* Rh(acac)3* → Rh(CH3C(O)CHC(CH2)O)(acac)2* + H* on Al-modified Rh(111) (Al coverage 11.4 nm⁻²), 1.57 nm² cell, acac: acetylacetonate: rev-vdW-DF2 (remark: the layer has a lower arrangement that the search missed; the surface itself rearranges; the search may have missed a lower arrangement of the layer) C-H distance in the transition state (breaking bond) 1.59 Å, magnitude of the transition state's imaginary frequency (rigid slab) 961 cm-1, net Bader charge on the adsorbate in the transition state -4.29 e, zero-point correction to the forward barrier -0.19 eV